First-principles data

| Compound | Symmetry | experimental value | Method | Remark | Formation energy per atom [eV/atom] |
|---|---|---|---|---|---|
| Y2ZnIn3 | Cm | - | DFT-r2SCAN | - | -0.56 |
| Al4Si3GeP4 | Cm | - | DFT-HSE06 | - | -0.42 |
| Hf₃ZrC | Pm3̄m | - | DFT-HSE06 | - | -0.25 |
| C₅Sn₃ | R3m | - | DFT-PBEsol | - | 1.33 |
| ScYAuAg | F4̄3m | - | rSCAN | doubtful: it includes the strain energy of another functional's geometry | -0.61 |
| K₂AuBr₄ | P4/mmm | - | DFT-r2SCAN | - | -1.33 |
| Zr4NiSi | I422 | - | DFT-HSE06 | doubtful: it includes the strain energy of another functional's geometry | -0.52 |
| Ga₂Te₅ | C2/m | - | rVV10 | - | -0.21 |
| ordered RuGe₀.₅Si₀.₅ | Fm3̄m | - | MS2 | - | -0.46 |
| Ca2AgAs | Fm-3m | - | MACE-MPA-0 (machine-learned potential) | - | -0.71 |
| AgRuGa | Pmmm | - | DFT-r2SCAN | - | 0.12 |
| Zr3CuGa5 | P-62m | - | DFT-PBEsol | - | -0.54 |
| WAs₂ | P6₃/mmc | - | DFT-HSE06 | - | -0.02 |
| MgLaPdSi₂ | I4̄m2 | - | DFT-HSE06 | - | -0.86 |
| LuSc₃Ti₂Co₆ | Cm | - | DFT-PBEsol | - | -0.35 |
| ordered Y₂Si₁.₅Ge₀.₅O₇ | Pm | - | DFT (LDA) | doubtful: it includes the strain energy of another functional's geometry | -3.38 |
| In₂BiSb₃Te₂ | P1 | - | DFT (LDA) | doubtful: it includes the strain energy of another functional's geometry | -0.11 |
| TaCoSi | Cmcm | - | DFT-r2SCAN | - | -0.60 |
| TiRu2NiAl2 | Cmmm | - | PET-OMat-S (machine-learned potential) | - | -0.71 |
| CaGa₃Al₄ | P4/mmm | - | PET-OMat-S (machine-learned potential) | - | -0.16 |
| Ba₂LuAsO₆ | Fm3̄m | - | AM05 | - | -2.64 |
| InAl5N4As2 | R3 | - | DFT-r2SCAN | - | -0.82 |
| ordered BeCdSe₁.₅S₀.₅ | Cm | - | r²SCAN+D3(BJ) | - | -0.82 |
| Na₂TeO₄ | I4̄2m | Na2TeO4 (phase not stated): formation enthalpy = -313 kcal/mol, or -1.94 eV/atom (298 K) | SCAN+rVV10 | - | -1.48 |